{"formula": "copper gold fluoride CuAuF₅", "sg": "P1̄, #2", "xc": "r²SCAN+U", "theoretical direct band gap [eV]": 2.03}